formula & space group & theory & result \\
\hline
La2NiZn3Ga4 & P-4m2 & r²SCAN & reflectance at 450 nm 52 %; reflectance at 550 nm 57 %; reflectance at 633 nm 57 %; reflectance at 650 nm 58 % \\
Li9Al4 & C2/m & r²SCAN & plasma energy 4.06 eV; root mean square (RMS) electron velocity on the Fermi surface 6.90 ×10⁵ m/s; resistivity–mean free path product (ρλ) 22.0 ×10⁻¹⁶ Ω m²; minimum plasma frequency 3.41 eV; plasma frequency along the direction where it is highest 4.73 eV; resistivity scaling figure of merit ρλ for the best axis 16.3 ×10⁻¹⁶ Ω m² \\